Computed values

Compound; Symmetry; System; Theory; Remark; Result
saturated AlN(10-10) with one Al–OH bond per topmost Al and one N–H bond per topmost N; -; "band of the Al-O stretch of OH bonded to Al (mixed with the bend of OH bonded to Al; motion of the slab's own bonds; 4 modes per cell) at the reacting site before the step O-H* + HfCl4 → O-HfCl3* + HCl, computational cell 0.9 nm² in area"; r2SCAN+rVV10; not checked against measurements; surface-normal component of the infrared intensity per cell 250 km/mol
ZrSiO4; I4_1/amd, tetragonal; defect pair of an yttrium-on-zirconium substitution and a fluorine-on-oxygen substitution, charge +1, spin 1/2, about C1 symmetry, nucleus: Y with 7 O at 2.15 to 2.62 Å and 1 F at 2.34 Å, part of the defect, 2.62 Å from the atom with the most spin; DD-PBE0 on HSE06 geometries; -; net spin within the atom's Voronoi cell 0.001 electrons
amorphous InGaZnO4 (cooled at 3 K/ps); -; "In atom (bonded to 4 O and 1 H; to 6 O without the defect; 2.03 Å from the defect) at an O vacancy with one H 3.6 Å away (charge -1; as H on metal; the missing O was bonded to 2 In and 1 Zn; the metals nearest to the vacant site are Zn at 1.4 Å, Ga at 1.5 Å, In at 2.4 Å, Zn at 2.9 Å and Zn at 3.5 Å)"; r2SCAN; "not checked against measurements; a learned potential made the glass; metals trap two of the electrons, and in HSE06 such forms are almost never as stable as charge +1; without the cell's charged background, about 0.2 eV higher per unit of positive charge; with the core hole its sign may differ"; "initial-state ΔBE(In 1s) vs. the In mean in the defect-free film 0.28 eV; In 1s BE shift (initial state only, same atom, defective minus pristine) 0.47 eV"
4H-SiC; -; defect pair of a vacancy on the carbon sublattice and a titanium-on-silicon substitution, 4H polytype, +2 charge state, C site with 4 Si neighbors at 1.88–1.90 Å and Si site with 4 C neighbors at 1.88–1.89 Å; r2SCAN; the vacancy's electrons may be shared out unevenly; "mean QTAIM charge q(Si) of 3 atoms 2.4 Å from the centre of the defect 2.16 e; mean QTAIM charge q(C) of 3 atoms 2.5 Å from the centre of the defect -2.44 e; atoms-in-molecules (AIM) charge of one carbon atom 2.9 Å from the defect's center -2.68 e; mean QTAIM charge q(C) of 4 atoms 3.2 Å from the centre of the defect -2.69 e; mean QTAIM charge q(Si) of 2 atoms 3.2 Å from the centre of the defect 2.74 e; mean QTAIM charge q(C) of 2 atoms 3.8 Å from the centre of the defect -2.71 e"
Ta(110) with 0.8×10¹⁴ Cl/cm² on its terrace; -; etch step *Ta + *Cl → TaCl(g) (the Ta is an adatom, and takes Cl from the terrace), periodic surface cell, 1.23 nm² in area; r2SCAN+rVV10; not checked against measurements; "ΔE_rxn (to adsorbed products) 0.61 eV; E(adsorbed product, lowest form found) − E(reactant state) 0.48 eV"
α-cristobalite SiO2(101) with 4.9 single silanols per nm²; -; "reaction La-O-H* + Zr(NMe2)4 → La-O-Zr(NMe2)3* + HNMe2 (next cycle's ligand exchange; following O-H* + LaCp3 → O-La(C5H5)2* + CpH and then O-La(C5H5)2* + H2O → O-La(C5H5)(OH)* + CpH and then O-La(C5H5)(OH)* + H2O → O-La(OH)2* + CpH; the grafted La is bonded to two O and two OH of the surface), 1.63 nm² cell"; rev-vdW-DF2//r2SCAN+rVV10; "not checked against measurements; includes a rearrangement of the surface; other bonds change too; the starting surface has a lower form"; adsorption energy prior to reaction (negative values indicate binding) -2.43 eV
hydroxyl-covered β-Ga2O3(010) slab with 5.8 terminal and 5.8 bridging OH per nm² of surface; -; intact adsorbed MeOH, surface concentration Γ = 0.73 nm⁻²; r2SCAN on r2SCAN+rVV10 geometries; -; vacuum level with the adsorbate relative to that of the adsorbate-free surface -0.29 eV
amorphous In-Zn oxide (In:Zn = 2:1); -; O atom (bonded to 3 In and 1 Zn at 2.00 to 2.32 Å), defect-free, quenched sample 7; HSE06 on r2SCAN geometries; "such values missed their lab check; a learned potential made the glass"; C_Q (e²qQ/h) of ¹⁷O -3.21 MHz
wurtzite GaN; P6_3mc, hexagonal; defect pair of a scandium-on-gallium substitution and a calcium-on-gallium substitution, charge 0, spin 1/2, about C1 symmetry, nucleus: Sc with 4 N at 2.01 to 2.08 Å, part of the defect, 4.9 Å from the atom with the most spin; DD-PBE0 on HSE06 geometries; transition-metal guests' couplings missed their lab check; "isotropic ⁴⁵Sc hyperfine coupling constant A_iso -0.10 MHz; axial anisotropic part b of the scandium-45 hyperfine tensor (A∥ = a + 2b) 0.12 MHz"
bare (110)-oriented tungsten surface; -; "C atom (bonded to 3 H and N; one of 8 alike) of intact adsorbed Ti(NMe2)4, surface concentration Γ = 0.88 nm⁻²"; r2SCAN ΔSCF on r2SCAN+rVV10 geometries; "not checked against measurements; at best metastable, as a reacted form is lower; the hole is probably overscreened in this small cell; a charge-transfer final state, so the main line may lie higher"; "core-level C 1s binding-energy shift (relative to C bonded to 3 H and N in gaseous Ti(NMe2)4, a mean over 8 such atoms, after adding the adsorbate-free surface's work function) 0.26 eV; final-state (screening) part of the C 1s shift (relative to C bonded to 3 H and N in gaseous Ti(NMe2)4, a mean over 8 such atoms, after adding the adsorbate-free surface's work function) -1.55 eV"
reaction 6 AlH3(N(CH3)3)(g) + 1/3 Ru3(CO)12(g) → RuAl6(s) + 6 N(CH3)3(g) + 4 CO(g) + 9 H2(g); -; -; rev-vdW-DF2; this method missed its lab check, putting depositions too far uphill; "electronic energy of reaction 1.09 eV; Gibbs reaction energy at 200 °C, all gases at 1 bar each -7.10 eV; Gibbs reaction energy at 300 °C, all gases at 1 bar each -8.68 eV; Gibbs reaction energy at 400 °C, all gases at 1 bar each -10.26 eV"
parallel-stacked WSi2N4 bilayer on the sliding path from AbBcBbA BcCaCcB to AbBcBbA CaAbAaC stacking; -; with +2% biaxial strain applied, stacking notation starts at the bottom, capitals mark anions; LDA; "not checked against measurements; the LDA lacks long-range dispersion"; Eb 10.22 meV/Å^2